ScInO3 in No. 148; PBEsol; lattice constant a: 5.457 Å; lattice constant c: 15.20 Å; density: 5.282 g/cm³; mean distance to the nearest neighbour: 2.069 Å; shortest distance from In to its first shell of neighbours: 2.181 Å; longest distance from In to its first shell of neighbours: 2.187 Å
W3CrO12 in No. 99, at p = 4 GPa; PBEsol (remark: doubtful); lattice constant a: 7.360 Å; lattice constant c: 3.905 Å; density: 6.245 g/cm³; mean distance to the nearest neighbour: 1.777 Å; mean distance from the Cr site to its 5 nearest neighbours: 1.759 Å
AlB7P8 in Pmm2, at 2 GPa; r2SCAN+D3(BJ); lattice constant a: 3.257 Å; lattice constant b: 13.72 Å; lattice constant c: 5.733 Å; density: 2.271 g/cm³; mean distance to the nearest neighbour: 1.873 Å; shortest distance from B to its first shell of neighbours: 1.724 Å
Ge5Si3 in No. 156, ε_biax = +2% in the (0001) plane; PBE; lattice constant a: 4.065 Å; lattice constant c: 13.00 Å; density: 3.993 g/cm³; mean distance to the nearest neighbour: 2.455 Å; shortest distance from Ge to its first shell of neighbours: 2.431 Å; longest distance from Ge to its first shell of neighbours: 2.492 Å